DFT-PBEsol run on Cd2HgZn3Te6 [P3m1], P3m1 order with 30% unlike pairs finished: E_rel (reference: P3m1 ordering, 20% unlike pairs) = 0.192 meV per atom